| Formula | Case | Functional | Result |
|---|---|---|---|
| Hf(OiPr)4 adsorbed on Mo(110), with half a layer of O in threefold hollows (2×1) | molecular adsorbate, areal density 0.55 nm⁻² | rev-vdW-DF2 | shortest bond from adsorbate Hf to surface O 2.19 Å |
| adsorbed HfCl₄ on alpha-quartz SiO₂(0001), 9.7 geminal SiOH/nm² | molecular adsorbate, areal density 0.70 nm⁻² | r2SCAN+rVV10 | shortest bond from adsorbate Hf to surface O 2.29 Å; shortest hydrogen bond (O-H···Cl, from the surface's H to the acceptor) 2.42 Å; largest change in Hf-Cl bond length on adsorption 0.136 Å |